Calculated properties

[DFT-LDA] Cl₅Cs₄Tl (I4): theoretical Eg = 4.1 eV
[HSE06+D3(BJ)] NbSn₂Te₂ (I4/mmm): theoretical Eg = 0.0 eV
[DFT (PBEsol)] CaGaSiZn₂ (I4mm): theoretical Eg = 0.0 eV
[HSE06 hybrid DFT] Sr3P2 (P-3m1): theoretical Eg = 1.2 eV
[HSE06 hybrid DFT] Ba2LaTaO6 (R-3), -3% biaxial strain in the (0001) plane, other dimensions held: theoretical Eg = 5.0 eV
[M06-SX] YInSe2 (R-3m): theoretical Eg = 1.2 eV
[HSEsol] Ga₄O₈Si (C2/m): theoretical Eg = 4.5 eV
[HISS+SOC] Al₃AsInP₂Sb (Amm2): theoretical Eg = 0.8 eV
[WC] In₂Se₄Zn (Fd3̄m) (remark: doubtful: the gap is so narrow that the bands may be crossed or inverted): theoretical Eg = 0.1 eV [expt.: In2Se4Zn (defect chalcopyrite, I-4): band gap 1.82 eV (photoelectric)]
[r2SCAN meta-GGA] CdHSbSr (P3m1): theoretical Eg = 1.5 eV
[WC] C₄CrHfSi₂ (P3m1), lattice parameters set to HfMoSi₂C₄ values: theoretical Eg = 0.0 eV
[r2SCAN+SOC] Ag10InSn (C2/m), -3% biaxial strain in the (001) plane: theoretical Eg = 0.0 eV